Calculated properties

isotropic Eliashberg theory in r2SCAN gives ZnTi₄Si₂B₄ in Cmmm, No. 65 a superconducting critical temperature Tc (isotropic Migdal–Eliashberg, r2SCAN) of 0.0 K.

isotropic Eliashberg theory in r2SCAN predicts that GaCu₂Sr in R-3m, No. 166 has a superconducting critical temperature Tc (isotropic Migdal–Eliashberg, r2SCAN) of 0.4 K.

isotropic Eliashberg theory in r2SCAN predicts that BiPd₃Te in R3, No. 146 has a superconducting critical temperature Tc (isotropic Migdal–Eliashberg, r2SCAN) of 0.6 K.

isotropic Eliashberg theory in r2SCAN gives PtRhW in Imm2, No. 44 a superconducting critical temperature Tc (isotropic Migdal–Eliashberg, r2SCAN) of 0.4 K.

isotropic Eliashberg theory in r2SCAN gives Rh₂Ge in Fm-3m, No. 225 a superconducting critical temperature Tc (isotropic Migdal–Eliashberg, r2SCAN) of 0.1 K.

isotropic Eliashberg theory in r2SCAN gives Nb₂B₂C in R-3m, No. 166 a superconducting critical temperature Tc (isotropic Migdal–Eliashberg, r2SCAN) of 11.5 K.

isotropic Eliashberg theory in r2SCAN gives AgPt₂Ra₂ in Immm, No. 71 a superconducting critical temperature Tc (isotropic Migdal–Eliashberg, r2SCAN) of 0.0 K.

isotropic Eliashberg theory in r2SCAN predicts that Zr₃Mg in Pm-3m, No. 221 has a superconducting critical temperature Tc (isotropic Migdal–Eliashberg, r2SCAN) of 1.8 K.

isotropic Eliashberg theory in r2SCAN predicts that AlPt₂Sr in R-3m, No. 166 has a superconducting critical temperature Tc (isotropic Migdal–Eliashberg, r2SCAN) of 0.0 K.

isotropic Eliashberg theory in r2SCAN predicts that Pd₃B in Pnma, No. 62 has a superconducting critical temperature Tc (isotropic Migdal–Eliashberg, r2SCAN) of 0.0 K.

isotropic Eliashberg theory in r2SCAN predicts that AlTiB₄ in P6/mmm, No. 191 has a superconducting critical temperature Tc (isotropic Migdal–Eliashberg, r2SCAN) of 0.4 K.

isotropic Eliashberg theory in r2SCAN gives Nb₃C₂H in Immm, No. 71 a superconducting critical temperature Tc (isotropic Migdal–Eliashberg, r2SCAN) of 0.2 K.

isotropic Eliashberg theory in r2SCAN gives TaHoC₂ in R-3m, No. 166 a superconducting critical temperature Tc (isotropic Migdal–Eliashberg, r2SCAN) of 0.0 K.

isotropic Eliashberg theory in r2SCAN predicts that Ti5ZnB4N in Pmmm has a superconducting critical temperature Tc (isotropic Migdal–Eliashberg, r2SCAN) of 0.0 K.

isotropic Eliashberg theory in r2SCAN gives Be₁₅Pd₂Li in P-6m2, No. 187 a superconducting critical temperature Tc (isotropic Migdal–Eliashberg, r2SCAN) of 0.0 K.

isotropic Eliashberg theory in r2SCAN gives Mo3As2Te2 in R3m a superconducting critical temperature Tc (isotropic Migdal–Eliashberg, r2SCAN) of 0.3 K.

isotropic Eliashberg theory in r2SCAN gives Ti6SiC4 in Cmcm a superconducting critical temperature Tc (isotropic Migdal–Eliashberg, r2SCAN) of 0.0 K.

isotropic Eliashberg theory in r2SCAN predicts that Ta₃Bi₂S₆ in P6₃/mcm, No. 193 has a superconducting critical temperature Tc (isotropic Migdal–Eliashberg, r2SCAN) of 1.6 K.

isotropic Eliashberg theory in r2SCAN gives Nb6C5H in C2/m a superconducting critical temperature Tc (isotropic Migdal–Eliashberg, r2SCAN) of 10.4 K.

isotropic Eliashberg theory in r2SCAN predicts that NiBe2Al4 in Cmcm has a superconducting critical temperature Tc (isotropic Migdal–Eliashberg, r2SCAN) of 0.6 K.

isotropic Eliashberg theory in r2SCAN gives NbHf₂C₃ in P-3m1, No. 164 a superconducting critical temperature Tc (isotropic Migdal–Eliashberg, r2SCAN) of 3.1 K.

isotropic Eliashberg theory in r2SCAN predicts that Al₂Mg in P6₃/mmc, No. 194 has a superconducting critical temperature Tc (isotropic Migdal–Eliashberg, r2SCAN) of 0.3 K.

isotropic Eliashberg theory in r2SCAN gives AgIr3O8 in C2/m a superconducting critical temperature Tc (isotropic Migdal–Eliashberg, r2SCAN) of 0.0 K.

isotropic Eliashberg theory in r2SCAN predicts that Sn₂CdCu₅Te₄Se₄ in P-42m, No. 111 has a superconducting critical temperature Tc (isotropic Migdal–Eliashberg, r2SCAN) of 0.0 K.